Calculated properties

ordered Ga0.5Al0.5N, (010) film, film thickness ~8 Å by DFT-LDA → calculated bandgap energy 1.53 eV
CaF2 [Fm-3m], (311) surface, 21.2 Å film by vdW-DF3-opt2 → calculated bandgap energy 5.57 eV; vs experiment: bulk CaF2 (Fm-3m): band gap = 12.1 eV (bulk)
Ga4Rh5Ta(110) surface [P4/mmm, tetragonal], film thickness 8.3 Å by HSE → calculated bandgap energy 0.00 eV
SnPd4Mg5(110) surface [P4/mmm, tetragonal], film thickness 6.6 Å by HSE → calculated bandgap energy 0.00 eV
Pd3Pt4Fe2 [C2/m, monoclinic] by r²SCAN → calculated bandgap energy 0.00 eV
Bi3In4SbO8 [R-3m, rhombohedral] by HSEsol → calculated bandgap energy 0.00 eV
YLaNa2Te2S2 [P2/m, monoclinic] by HSE → calculated bandgap energy 2.12 eV
In4Rh5Mn(110) surface [P4/mmm, tetragonal], film thickness 8.9 Å by r²SCAN → calculated bandgap energy 0.00 eV
Ta2W [P-3m1], (10-11) surface, 9.2 Å film by HISS → calculated bandgap energy 0.00 eV
InScYN3(010) surface [Pmmn, orthorhombic], film thickness 9.4 Å by HISS → calculated bandgap energy 2.85 eV
GaInTe3 [Cmc21, orthorhombic] by HSE06+D3(BJ) → calculated bandgap energy 1.07 eV
FeCoGaSi [F-43m], (110) surface, 7.9 Å film by DFT-LDA → calculated bandgap energy 0.00 eV